crystal  symmetry  case  theory  remark  result
wurtzite aluminium nitride  No. 186  scandium at the aluminum position adjacent to beryllium at the aluminum position, charge 0, spin 1/2, about C1 symmetry, nucleus: N with 4 Al at 1.89 to 1.90 Å, 2.88 Å from the atom with the most spin  DD-PBE0 on HSE06 geometries  -  ¹⁴N isotropic hyperfine coupling constant 3.73 MHz; axial part b of the ¹⁴N hyperfine interaction (A∥ = a_iso + 2b) 2.54 MHz; ¹⁴N nuclear quadrupole coupling constant 0.20 MHz; spin-up minus spin-down electron count in the atom's Voronoi cell 0.044 electrons
hexagonal gallium(III) nitride  -  indium at the gallium position adjacent to fluorine at the nitrogen position, charge +1, spin 1/2, about Cs symmetry, nucleus: N with 3 Ga at 1.92 Å and 1 In at 2.12 Å, 2.12 Å from the atom with the most spin  r2SCAN on HSE06 geometries  this charge is never the stable one; in a test radical the isotropic part was over 25% off the all-electron value  ¹⁴N isotropic hyperfine coupling constant 29.0 MHz; axial part b of the ¹⁴N hyperfine interaction (A∥ = a_iso + 2b) 4.13 MHz